Q: What does r2SCAN+rVV10 give for Ba2CoIr in R3m?
A: The reflectivity (450 nm) is 39 %, the reflectivity (550 nm) is 41 %, the reflectivity (633 nm) is 45 % and the reflectivity (650 nm) is 44 %.